Ga$_{2}$B$_{3}$P$_{5}$O$_{20}$ (space group C2) by G0W0 from r2SCAN => calculated difference between the direct and fundamental G0W0 band gaps without excitonic effects 0.12 eV
BaB4O7 (space group C2) by G0W0 from r2SCAN => calculated difference between the direct and fundamental G0W0 band gaps without excitonic effects 0.19 eV
sodium tetraselenophosphate (Na$_{3}$PSe$_{4}$) (space group P$\bar{4}$2$_{1}$c) by G0W0 from r2SCAN => calculated difference between the direct and fundamental G0W0 band gaps without excitonic effects 0.00 eV
K2VO2(AsO4) (space group P1) by G0W0 from r2SCAN => calculated difference between the direct and fundamental G0W0 band gaps without excitonic effects 0.01 eV
Na$_{2}$HfS$_{3}$ (space group C2/m) by G0W0 from r2SCAN => calculated difference between the direct and fundamental G0W0 band gaps without excitonic effects 0.14 eV
LiLa2AsO6 (space group R-3) by G0W0 from r2SCAN => calculated difference between the direct and fundamental G0W0 band gaps without excitonic effects 0.24 eV
MoSi$_{2}$N$_{4}$ (space group P6$_{3}$/mmc) by G0W0 from r2SCAN => calculated difference between the direct and fundamental G0W0 band gaps without excitonic effects 0.38 eV
CaYAlO4 (space group I4mm) by G0W0 from r2SCAN => calculated difference between the direct and fundamental G0W0 band gaps without excitonic effects 0.62 eV